First-principles data

Calculations on Ag on Mg's site in Mg2TeSe in R3m with r²SCAN+rVV10, against HSE06's band edges yield an energy of the defect's acceptor level (E_VBM = 0) of 1.13 eV, a min(ET − EV, EC − ET) for the deepest defect level of 1.13 eV, a peak emission energy Eem of the defect of 1.24 eV and a classical barrier for nonradiative carrier capture of 1.48 eV.
With DFT (r2SCAN), we obtain for Y3Zr2N4 in C2/m a modulus of rigidity (G) of 111 GPa and a tensile modulus of 270 GPa.
Calculations on As3O2S3 in I4/mmm with hybrid DFT (HSE06) yield a calculated min. direct gap of 0.19 eV and a calculated band gap with SOC of 0.17 eV.
Calculations on the Bi3SbTe6(1 0 -2) surface in P21/m with r²SCAN+rVV10 yield an ionisation energy of 5.10 eV.